α-cristobalite SiO2(101) with a single-silanol density of 4.9 nm⁻², reaction O-BEt2* + NH3 → O-BEt(NH2)* + C2H6 (co-reactant's ligand exchange; following O-H* + BEt3 → O-BEt2* + C2H6; the grafted B is bonded to one O of the surface), cell area 1.63 nm²
functional: transition-state theory on HSE06-D3(BJ)//r2SCAN+rVV10 with a ωB97M-V cluster correction
remark: r2SCAN+rVV10 missed its lab check on barriers
log10(r/s⁻¹) per free site from the gas at 1 Torr and 100 °C: -9.6
log10(r/s⁻¹) per free site from the gas at 1 Torr and 200 °C: -7.3
log10(r/s⁻¹) per free site from the gas at 1 Torr and 300 °C: -5.9
log10(r/s⁻¹) per free site from the gas at 1 Torr and 400 °C: -4.8
decadic logarithm of the unimolecular rate constant (s⁻¹) for reaction of the adsorbed complex at 100 °C: -8.8
decadic logarithm of the unimolecular rate constant (s⁻¹) for reaction of the adsorbed complex at 200 °C: -4.4

Ge(111), with one F on each top Ge atom, etch step (*Ge)3GeF + NH3(g) → (*Ge)3Ge(NH2) + HF(g) (NH3 replacing F), 1.25 nm² cell
functional: transition-state theory on HSE06-D3(BJ)//r2SCAN+rVV10
remark: r2SCAN+rVV10 missed its lab check on barriers; the products lie above the transition state; the saddle may be that of another motion
log10(rate/s⁻¹) per free site, from the gas at 1 Torr and 250 °C: 3.7
log10(rate/s⁻¹) per free site, from the gas at 1 Torr and 600 °C: 3.0
log10 k (k in s⁻¹) at 25 °C, starting from an intermediate: 5.5
log10 k (k in s⁻¹) at 250 °C, starting from an intermediate: 8.7
log10 k (k in s⁻¹) at 600 °C, starting from an intermediate: 10.3

Si(001) 2x1 (rest of the surface covered with H), reaction Sb(CH3)3(g) → Sb(CH3)2* + CH3* (dissociative adsorption) at the two atoms of one dimer (bare Si and bare Si), cell area 2.36 nm²
functional: transition-state theory on RPBE//r2SCAN+rVV10
remark: r2SCAN+rVV10 missed its lab check on barriers
log10(r/s⁻¹) per free site from the gas at 1 Torr and 400 °C: -5.3
log10(r/s⁻¹) per free site from the gas at 1 Torr and 600 °C: -3.7
log10(r/s⁻¹) per free site from the gas at 1 Torr and 800 °C: -2.7
log10(r/s⁻¹) per free site from the gas at 1 Torr and 1000 °C: -1.9
decadic logarithm of the unimolecular rate constant (s⁻¹) for reaction of the adsorbed complex at 400 °C: 3.0
decadic logarithm of the unimolecular rate constant (s⁻¹) for reaction of the adsorbed complex at 600 °C: 5.2

β-Si3N4(0001) with 6.0 F and 6.0 NH per nm², etch step (*N)SiF3 + H(g) → *N• + SiHF3(g) (H• breaking the last Si-N back bond, from the Si side; once the site has reacted with 2 HF), 1.50 nm² cell
functional: transition-state theory on HSE06-D3(BJ)//r2SCAN+rVV10
remark: this method missed its lab check on barriers; a lower path may exist; semilocal DFT tends to lower or remove radicals' barriers
log10(r/s⁻¹) for barrier crossing per vacant site from the gas at 1 Torr and 25 °C: -12.7
log10(r/s⁻¹) for barrier crossing per vacant site from the gas at 1 Torr and 250 °C: -5.2
log10(r/s⁻¹) for barrier crossing per vacant site from the gas at 1 Torr and 600 °C: -1.3